When Cl substituting for O in Ba2LaRuO6 (R-3) (1 in 18) is calculated with PBEsol+DMFT (remark: not the ground state), the largest lasting moment of a d shell in the paramagnet is 2.476 μB and the largest instantaneous moment of a d shell is 2.770 μB.
When the (001) face of Rb3Mn2Br7 (I4/mmm) (d_slab = 13.6 Å) is calculated with PBEsol+DMFT (remark: not the ground state), the largest lasting moment of a d shell in the paramagnet is 4.862 μB and the largest instantaneous moment of a d shell is 4.875 μB.
We ran PBEsol+DMFT on MgNi5Te6 (P-31m) and found that its largest lasting moment of a d shell in the paramagnet is 0.173 μB, its largest instantaneous moment of a d shell is 0.991 μB and its mass enhancement of the quasiparticles is 1.402.
We ran PBEsol+DMFT on aluminum replacing titanium in Ti2Ag (I4/mmm) (sublattice concentration 1/18) and found that its largest lasting moment of a d shell in the paramagnet is 0.126 μB and its largest instantaneous moment of a d shell is 1.678 μB.
When sulfur replacing oxygen (1-fold site) in BaTiV2O8 (P-3m1) (sublattice concentration 1/24) is calculated with PBEsol+DMFT, the largest lasting moment of a d shell in the paramagnet is 0.000 μB and the largest instantaneous moment of a d shell is 1.534 μB.
When the (010) face of Mo2Si3C5 (Imm2) (d_slab = 7.6 Å) is calculated with PBEsol+DMFT, the largest lasting moment of a d shell in the paramagnet is 0.139 μB, the largest instantaneous moment of a d shell is 1.717 μB and the mass enhancement of the quasiparticles is 1.090.
We ran PBEsol+DMFT on YCoAl2 (Cmcm) and found that its largest lasting moment of a d shell in the paramagnet is 0.133 μB, its largest instantaneous moment of a d shell is 1.368 μB and its mass enhancement of the quasiparticles is 1.157.
When FeSbSe (P21/c) is calculated with PBEsol+DMFT, the largest lasting moment of a d shell in the paramagnet is 0.105 μB and the largest instantaneous moment of a d shell is 1.659 μB.
When a neutral copper monovacancy in Ti2Ir2CoCuAl2 (P-4m2) (32 atoms per supercell) is calculated with PBEsol+DMFT, the largest lasting moment of a d shell in the paramagnet is 0.747 μB and the largest instantaneous moment of a d shell is 1.559 μB.
We ran PBEsol+DMFT on beryllium replacing oxygen (site 1 of 2) in SrNi4O8 (R-3m) (sublattice concentration 1/16) and found that its largest lasting moment of a d shell in the paramagnet is 1.852 μB and its largest instantaneous moment of a d shell is 1.895 μB.
We ran PBEsol+DMFT on CsFeF4 (P4/nmm) (remark: not the ground state) and found that its largest lasting moment of a d shell in the paramagnet is 4.799 μB and its largest instantaneous moment of a d shell is 4.818 μB.
When the (110) face of Fe4Ge (I4/m) (d_slab = 13.1 Å) is calculated with PBEsol+DMFT, the largest lasting moment of a d shell in the paramagnet is 2.368 μB and the largest instantaneous moment of a d shell is 2.645 μB.
We ran PBEsol+DMFT on CaNi3PdGa6 (Amm2) and found that its largest lasting moment of a d shell in the paramagnet is 0.064 μB, its largest instantaneous moment of a d shell is 0.974 μB and its mass enhancement of the quasiparticles is 1.135.
When chromium replacing nickel in β-nickel monoaluminide (6.25% Cr-doped) is calculated with PBEsol+DMFT, the largest lasting moment of a d shell in the paramagnet is 1.601 μB and the largest instantaneous moment of a d shell is 2.475 μB.
When cadmium replacing manganese in B2 NiMn (sublattice concentration 1/16) is calculated with PBEsol+DMFT, the largest lasting moment of a d shell in the paramagnet is 3.657 μB and the largest instantaneous moment of a d shell is 3.786 μB.
We ran PBEsol+DMFT on zinc replacing indium in In2CuMnS4 (I-42m) (sublattice concentration 1/8) and found that its largest lasting moment of a d shell in the paramagnet is 4.372 μB and its largest instantaneous moment of a d shell is 4.424 μB.